Computed values

Ti5N4 (I4/m, no. 87), no spin | r²SCAN | modulus of rigidity 141 GPa | elastic modulus (E) 353 GPa [expt.: TiN0.8 (alloy, Fm-3m): Young's modulus = 408 GPa (film, 298 K, approximate composition, 5 um magnetron-sputtered coating on steel, nanoindentation)]
ZnLa2O2 (I4/mmm, no. 139) | r²SCAN | modulus of rigidity 22 GPa | elastic modulus (E) 58 GPa
α′-CoFe | r²SCAN | modulus of rigidity 119 GPa | elastic modulus (E) 297 GPa
Co3Ge (P63/mmc, no. 194) | r²SCAN | modulus of rigidity 58 GPa | elastic modulus (E) 159 GPa
Ag2InI5 (C2) | r²SCAN | modulus of rigidity 5 GPa | elastic modulus (E) 12 GPa
Zn6Fe10S21 (P1) | r²SCAN | modulus of rigidity 23 GPa | elastic modulus (E) 58 GPa
PbNaCsF6 (P312, no. 149) | r2SCAN+rVV10 | modulus of rigidity 7 GPa | elastic modulus (E) 20 GPa
BaNa6I8 (Fm-3m, no. 225) | r²SCAN | modulus of rigidity 8 GPa | elastic modulus (E) 21 GPa
Sb2O3F4 (C2/c, no. 15) | r²SCAN | modulus of rigidity 34 GPa | elastic modulus (E) 78 GPa
Al2GaFe3 (C2/m, no. 12) | r²SCAN | modulus of rigidity 82 GPa | elastic modulus (E) 205 GPa
BeB9O16H3 (P1, no. 1) | r²SCAN | modulus of rigidity 139 GPa | elastic modulus (E) 318 GPa
W2Cr2N3 (P-3m1, no. 164) | r²SCAN | modulus of rigidity 161 GPa | elastic modulus (E) 412 GPa